## Nd-for-Al substitution at the (11-20) 180° domain wall of wurtzite-structure AlN, the armchair inversion boundary, charge 0, one defect per 107 Å² of wall
r²SCAN+rVV10 results
smallest Nd bond length, most stable domain-wall configuration: 2.23 Å
q_Bader(Nd) at the most stable domain-wall site: 1.84 e
smallest Nd bond length, lower-energy domain: 2.23 Å
Bader charge on Nd in the energetically favoured domain: 1.84 e